DFT results

r²SCAN+rVV10 run on bare (100) face of TiN, reaction MoCl5 → MoCl4* + Cl* at a full inhibitor layer of butyltrihydroxysilane (bound by Si(nBu)(OH)3 → SiC4H11O3* + ½ H2; 5.6 per nm²), surface cell area 1.78 nm² (remark: not checked against measurements; a surface atom is drawn up, over an unknown barrier; from a constrained structure, not a true saddle; the adsorbed precursor is ionized, so this holds only at about one per cell) finished: Ea from the adsorbed state = 4.94 eV
r²SCAN ΔSCF run on amorphous Al2O3 between TiN(001) electrodes with 5.2 more O per nm², O atom (bonded to 3 Al at 1.89 to 2.05 Å and 1 Ti at 2.21 Å; 2.3 Å from the defect's centre; 2.1 Å into the amorphous Al2O3 from the electrode's outer plane) at an O vacancy (3.9 Å into the amorphous Al2O3 from the electrode's outer plane) in a stack (remark: atoms' shifts narrowly missed their lab check; one small model of the interface; the stack has a lower, rebuilt form; the shift's zero is unsure by a few tenths of an eV) finished: ΔEB(O 1s) relative to the mean EB 3 to 5.5 Å from the metal in amorphous Al2O3 without the defect = -0.11 eV